Calculated properties

Crystal; Symmetry; Case; Method; Remark; Result
TiNb (100); #65; 6.5 Å film; revPBE+SOC; -; electronic DOS in a window of about ±0.2 eV centered on the Fermi energy 1.444 states/eV per atom
MoFeP (010); #62; 5.5 Å film; optB88-vdW; doubtful; electronic DOS in a window of about ±0.2 eV centered on the Fermi energy 1.233 states/eV per atom
palladium; -; (10-10)-cut slab, about 14 Å thick, with Rh for the outermost Pd; DFT-PBE; -; "electronic DOS in a window of about ±0.2 eV centered on the Fermi energy 2.152 states/eV per atom; spin polarization P close to the Fermi level -3.27 %"
ordered In0.5Ga0.5Sb (010); #8; 11.4 Å film; DFT-PBEsol; doubtful; electronic DOS in a window of about ±0.2 eV centered on the Fermi energy 0.426 states/eV per atom
NiFe (11-20); #187; 3.7 Å film; DFT-PBEsol; -; "electronic DOS in a window of about ±0.2 eV centered on the Fermi energy 1.335 states/eV per atom; spin polarization P close to the Fermi level -72.81 %; maximum local spin moment 2.969 μ_B"
PbSnSb2; #187; -; DFT (LDA); -; "electronic DOS in a window of about ±0.2 eV centered on the Fermi energy 0.259 states/eV per atom; average Fermi velocity 6.779 10⁵ m/s"
α-elemental tin; -; -; WC; -; electronic DOS in a window of about ±0.2 eV centered on the Fermi energy 0.066 states/eV per atom
ordered Hf0.5Ti0.5Si (100); #31; 7.4 Å film; DFT-PBE; -; electronic DOS in a window of about ±0.2 eV centered on the Fermi energy 0.605 states/eV per atom